DFT results

Task: estimate the harmonic transition-state theory on rev-vdW-DF2 result for the reaction Ru(PhEt)(chd)* → Ru(cyclo[C(CHCH3)CHCHCHCHCH])(chd)* + H* on Ru(0001) precovered with 7.5 CO per nm² (1.59 nm² cell, PhEt: ethylbenzene, chd: 1,3-cyclohexadiene) (remark: this method missed its lab check on clean surfaces' barriers; the barrier may be too high, as the path starts above the reactants' lowest state; any barrier to entering the layer is left out; may be too fast, as any rise to the separated fragments isn't counted).
Answer: log₁₀ of the reaction probability per gas-surface collision at 300 °C, without blocking by the layer 0.0

Q: What does harmonic transition-state theory on RPBE//rev-vdW-DF2 give for the reaction HCOOH* → CHOH* + O* on Rh(211) precovered with 1.7 acac per nm² (1.78 nm² cell, acac: acetylacetonate) (remark: any barrier to entering the layer is left out)?
A: The log₁₀ of the reaction probability per gas-surface collision at 300 °C, without blocking by the layer is -12.5.